## Sn4AuCs5 in P4/n
DFT-r2SCAN results
mean atomic volume: 51.7 Å3/atom

## InRhCa in Pnma
DFT-PBE results
density: 6.39 g cm⁻³
E_compound − E_competing phases: -44 meV per atom
atomization energy per atom: 3.85 eV per atom
DOS at EF: 0.53 per eV per atom

## HgTa8Se in P4/nmm
r²SCAN+rVV10, from the Fermi surface results
⟨ħω_p⟩: 3.98 eV

## vanadium tetrachloride in P2/m
r²SCANh results
electronic band gap (r2SCANh hybrid meta-GGA): 1.91 eV
offset of the lowest direct bandgap above the fundamental bandgap with the r2SCANh hybrid functional: 0.19 eV

## PrCu2Ge2 in I4/mmm
DFT-PBE results
remark: 4f moments left out
net magnetization: 0.00 μB/atom

## Pb2SnF6 in C2/c
DFT-r2SCAN results
formation energy per atom: -2.44 eV per atom

## GdOF in I4/m, gap: HSE06, wavelength: 589, thickness: 500
r²SCAN with independent particles and HSE06's gap, where absorption reaches 1 per μm results
photon energy at α = 1 × 10⁴ cm⁻¹: 6.33 eV

## thiophosphoryl fluoride in P-3m1
r²SCAN+D4 results
formation energy per atom: -2.11 eV per atom

## NiMnF4 in P21/c
r²SCAN+U results
formation energy per atom: -2.61 eV per atom

## Cs3RbAl4Cl16 in P-4
DFT-r2SCAN results
mean atomic volume: 33.3 Å3/atom

## Si2O7S in P41212
DFT-HSE06 results
calculated smallest direct gap: 7.44 eV
density: 2.21 g cm⁻³
E_compound − E_competing phases: -20 meV per atom

## PtY2Te2 in R-3m
r²SCAN+rVV10 results
formation energy per atom: -1.17 eV per atom

## Mn2CoF6 in P2/m
r²SCAN+U results
formation energy per atom: -2.70 eV per atom

## Rb2Te2 in P2/m
an optimally tuned hybrid with spin-orbit coupling results
calculated band gap: 1.95 eV

## copper(I) sulfide in P-1
DFT-HSE06 results
calculated band gap: 0.72 eV
expt.: Cu2S (phase not stated): band gap 1.2 eV (0 K)

## BiY2LuO6 in R3
DFT-HSE06 results
calculated smallest direct gap: 4.38 eV
density: 7.42 g cm⁻³